At the r2SCAN level, Hg3STe2 (Imm2) shows a lowest optical phonon at the zone centre (negative if imaginary) of 17.76 cm⁻¹.

According to PET-OMat-S (machine-learned potential), intermetallic Sc2Cu3Ga (R-3m, No. 166) (remark: without LO-TO splitting) has a highest zone-center phonon of 271 cm-1.